First-principles data

With vdW-DF2, we obtain for OH on clean Rh(111) (non-dissociative adsorption, θ = 1.01 nm⁻²) a d_min(O_ads-Rh_surf) of 2.20 Å.